Simulation summary

Formula, System, Theory, Remark, Result
amorphous In-Ga-Zn-O (In:Ga:Zn = 3:1:1), "In atom (bonded to 5 O and 1 H; to 6 O without the defect; 2.10 Å from the defect) at an O vacancy holding one H (charge -1; as H on metal; the missing O was bonded to 2 In and 2 Zn; nearest metals Zn at 1.8 Å, Zn at 1.9 Å, In at 2.1 Å, In at 2.6 Å and Zn at 3.7 Å)", LAK on r2SCAN geometries, "such values missed their lab check, which had only other elements; a learned potential made the glass; it may ionize in a larger cell; metals trap two of the electrons, and in HSE06 such forms are almost never as stable as charge +1", ¹¹⁵In quadrupolar coupling constant C_Q -179 MHz
amorphous In-Ga-Zn-O (In:Ga:Zn = 10:1:1), "In atom (bonded to 5 O at 2.09 to 2.17 Å), pristine structure from quench run 6", LAK on r2SCAN geometries, "such values missed their lab check, which had only other elements; a learned potential made the glass", ¹¹⁵In quadrupolar coupling constant C_Q -165 MHz
a-InGaO (In:Ga = 1:2), "In atom (with a share of the trapped electrons; neighbours O at 2.09, 2.13, 2.15, 2.59 and 2.64 Å; nearest metal Ga at 2.57 Å; 3.07 Å from the defect) at an O vacancy holding one H (charge -1; as H on metal; the missing O was bonded to 1 In and 3 Ga; nearest metals Ga at 1.4 Å, Ga at 2.0 Å, Ga at 2.3 Å, In at 3.1 Å and Ga at 3.3 Å)", HSE06 on r2SCAN geometries, "such values missed their lab check, which had only other elements; a learned potential made the glass; metals trap two of the electrons, and in HSE06 such forms are almost never as stable as charge +1", ¹¹⁵In quadrupolar coupling constant C_Q 399 MHz; quadrupolar asymmetry 0.56
a-InGaO (In:Ga = 2:1), "In atom (bonded to 5 O; to 6 O without the defect; 2.78 Å from the defect) at interstitial H (charge +1; as a hydroxyl; nearest metals In at 2.5 Å, In at 2.6 Å, In at 2.8 Å, Ga at 2.9 Å and In at 3.0 Å)", r2SCAN, "such values missed their lab check, which had only other elements; a learned potential made the glass; includes a lasting rearrangement of the glass", ¹¹⁵In quadrupolar coupling constant C_Q 234 MHz; quadrupolar asymmetry 0.44